First-principles data

DFT (PBE) run on rock salt RbCl [Fm-3m], (001)-oriented surface, 13.4 Å thick film finished: E_surf = 0.1 J/m^2
DFT (LDA) run on RuNiSi [P-62m], (10-10)-oriented surface, 17.3 Å thick film (remark: doubtful: it includes the strain energy of another functional's geometry) finished: E_surf = 2.6 J/m^2
vdW-DF run on CdAl2SnSb4 [Cm], (010)-oriented surface, 11.2 Å thick film (remark: doubtful: it includes the strain energy of another functional's geometry) finished: E_surf = 0.5 J/m^2
MEAM (force field) run on Pd5Ni [P-3m1], (10-10) surface, 7.2 Å film finished: E_surf = 1.6 J/m^2
DFT (r2SCAN) run on SnPtTe4 [C2/m], (100) surface, 16.4 Å film (remark: doubtful: it includes the strain energy of another functional's geometry) finished: E_surf = 0.0 J/m^2
DFT (PBE) run on YSc2AlN4 [C2/m], (010)-oriented surface, 8.0 Å thick film finished: E_surf = 2.1 J/m^2
DFT (PBE) run on MoN [I4/mmm], (110)-oriented surface, 8.0 Å thick film (remark: doubtful: it includes the strain energy of another functional's geometry) finished: E_surf = 1.6 J/m^2
SevenNet-0 (machine-learned potential) run on SrHfO3 [Pnma], (100)-oriented surface, 11.6 Å thick film finished: E_surf = 1.2 J/m^2
PET-MAD-S 1.6 (machine-learned potential) run on TaN [P-62m], (10-10)-oriented surface, 10.5 Å thick film finished: E_surf = 3.5 J/m^2
WC run on HfWO4 [Pmmm], (010)-oriented surface, 3.4 Å thick film finished: E_surf = 1.4 J/m^2
PBE+D3 run on Na6SbBi [P-6m2], (11-20)-oriented surface, 8.1 Å thick film (remark: doubtful: it includes the strain energy of another functional's geometry) finished: E_surf = 0.5 J/m^2
PET-OMat-S (machine-learned potential) run on MgZrO3 [R3c], (11-20)-oriented surface, 5.3 Å thick film finished: E_surf = 1.0 J/m^2
PBE+D3 run on SiO2 [Cc], (010)-oriented surface, 13.1 Å thick film (remark: doubtful: it includes the strain energy of another functional's geometry) finished: E_surf = 1.9 J/m^2; vs experimental value: SiO2 (amorphous): mean surface energy 0.259 J/m² (296 K, surface enthalpy, dried precipitated silica gel, heat of solution calorimetry)
DFT (r2SCAN) run on SrZn2AsSb [P3m1], (11-20) surface, 6.5 Å film (remark: doubtful: it includes the strain energy of another functional's geometry) finished: E_surf = 0.5 J/m^2
DFT (PBEsol) run on LaCoAl4 [Pmma], (001)-oriented surface, 13.8 Å thick film finished: E_surf = 1.3 J/m^2
DFT (r2SCAN) run on CoAl3 [R-3m], (11-20)-oriented surface, 7.0 Å thick film (remark: doubtful: it includes the strain energy of another functional's geometry) finished: E_surf = 1.5 J/m^2
DFT (PBEsol) run on TlBiTe2 [R-3m], (11-20)-oriented surface, 6.7 Å thick film finished: E_surf = 0.5 J/m^2
SCAN run on zinc blende GaP, (110)-oriented surface, 5.8 Å thick film (remark: doubtful: it includes the strain energy of another functional's geometry) finished: E_surf = 1.0 J/m^2; vs experimental value: surface energy 1.9 J/m² (zinc-blende, (110) face)
MACE-MPA-0 (machine-learned potential) run on ScNb [P-6m2], (11-20)-oriented surface, 4.6 Å thick film finished: E_surf = 1.3 J/m^2
EAM (force field) run on TiMo6 [C2/m], (110) surface, 8.6 Å film finished: E_surf = 2.3 J/m^2
MACE-MPA-0 (machine-learned potential) run on CdZnSSe [P3m1], (11-20)-oriented surface, 6.2 Å thick film finished: E_surf = 0.3 J/m^2
DFT (LDA) run on RuNiSi4 [C2/m], (100) surface, 6.3 Å film (remark: doubtful: it includes the strain energy of another functional's geometry) finished: E_surf = 1.6 J/m^2
WC run on α-CuInSe2, (110)-oriented surface, 6.1 Å thick film (remark: doubtful: it includes the strain energy of another functional's geometry) finished: E_surf = 0.5 J/m^2
rSCAN run on PdNiGeSi [Pmn2_1], (100)-oriented surface, 5.2 Å thick film (remark: doubtful: it includes the strain energy of another functional's geometry) finished: E_surf = 1.4 J/m^2